Computed values

1. CoPt6In [P4/mmm]: GGA-PBEsol (remark: not the ground state) net magnetic moment 0.41 μB/atom
2. C18H10O2 [P21/c]: HSE06+D3(BJ) calculated band gap 3.51 eV